Computed values

[ωB97M-V//ωB97X-D3(BJ)] gas-phase reaction MoH2Cp2 + C6H5OH → MoH(OC6H5)Cp2 + H2, second reactant: a molecular model of a phenolic hydroxyl; surface modeled: an oxidised carbon mask, or a resist (remark: not checked against measurements): enthalpy of reaction at 298 K = 5.9 kJ/mol, ΔG_rxn (100 °C, 1 bar) = 28.2 kJ/mol, ΔG_rxn (200 °C, 1 bar) = 34.8 kJ/mol, ΔG_rxn (300 °C, 1 bar) = 41.1 kJ/mol, ΔG_rxn (400 °C, 1 bar) = 47.4 kJ/mol
[ωB97X-D3(BJ)] gas-phase reaction of RhCl(CO) with N2H4 giving the oxidative-addition product Rh(NH2)2Cl(CO) (remark: spin-contaminated): molar activation entropy from infinitely separated reactants along the singlet reaction path at 1 bar and 298 K = -159.1 J/(mol K), ΔE_ZPE (singlet TS minus separated reactants) = -3.8 kJ/mol
[DFT (r2SCAN)] CdS in P63mc, I2 stacking fault on (0001), 2% biaxial tensile strain in the plane (remark: not checked against measurements): planar fault energy = 18.8 mJ/m²
[rev-vdW-DF2] loss of one H atom from adsorbed CH3C(O)2CHC(CH3)O to the Rh(211) surface, leaving CH3C(O)2CHC(CH2)O* and H*: C-H bond length in the transition state (breaking bond) = 1.45 angstrom, imaginary frequency of the transition state (magnitude, rigid slab) = 814 cm-1, Bader charge on the adsorbate in the transition state (net) = -1.24 e, zero-point energy correction to the forward activation energy = -0.12 eV
[ωB97M-V without VV10//ωB97X-D3(BJ)] gaseous Zr(MeCp)Me, name: methyl(methylcyclopentadienyl)zirconium (remark: not checked against measurements): orientationally averaged static electronic polarizability = 21.4 Å^3
[rev-vdW-DF2] Al(C2H5)3Cl + RuCl3 → Al(C2H5)2Cl + Ru(C2H5)Cl3 reaction with all species adsorbed on Al-terminated RuAl(100) (remark: this method puts whole depositions too far uphill; a pose with a barely broken bond is lower; a bond is so stretched that an adsorbate may be little more than its pieces): energy change of the surface reaction, each species adsorbed on its own = -1.00 eV
[LC-ωPBE-D3(BJ)/SMD//B3LYP-D4] HF-mediated Ge–Sn bond scission in the GeSn model cluster Ge(OH)3-SnH3 in water, 3 additional explicit H₂O, etchant at 1 mol L⁻¹, alternative pathway (associative) rather than the lowest found (remark: this method missed its lab check; the vibrations don't confirm a saddle): effective activation Gibbs energy at 25 °C (maximum rise above the lowest preceding minimum, reactants included) = 168.4 kJ/mol
[r²SCAN+rVV10] β-Si3N4(0001) (NH2: 6.0 nm⁻², NH: 6.0 nm⁻²), etch step (*N)2(*NH)SiH + HF(g) + H2O(g) → (*N)2(*NH)SiF + H2(g) + H2O(g) (HF replacing H, with H2O as the proton's relay), 1.50 nm² supercell: Si-F distance at the transition state (a bond that the reaction forms) = 2.11 Å, O-H distance at the transition state (a bond that the reaction forms) = 1.06 Å, H-H distance at the transition state (a bond that the reaction forms) = 0.89 Å, fluorine–hydrogen separation in the transition state for the bond that breaks = 1.37 angstrom, oxygen–hydrogen separation in the transition state for the bond that breaks = 1.37 angstrom, silicon–hydrogen separation in the transition state for the bond that breaks = 1.64 angstrom